{"formula": "free monolayer of h-BN", "case": "recoil ejection of N from the surface, kick 50° from the outward normal at a random open azimuth to the N atom, which has 3 N-B bonds to the surface and is outermost, 4.06 nm² cell at 0 K, one trajectory after a recoil of 21.58 eV", "xc": "r2SCAN molecular dynamics", "kinetic energy of the N along the normal (at 49.57 fs) [eV]": 1.14}